crystal, space group, case, method, remark, result
Zr2B2C, R-3m, spin-orbit: if heavy, r2SCAN, -, "line resistivity at 8 nm linewidth and 300 K (square cross-section, r2SCAN with any spin-orbit coupling correction) 34.2 μΩ cm"
(BF3)(PF3), P2_12_12_1, (010) slab, r2SCAN+rVV10, perhaps lowered by a distortion, specific surface energy 0.09 J/m²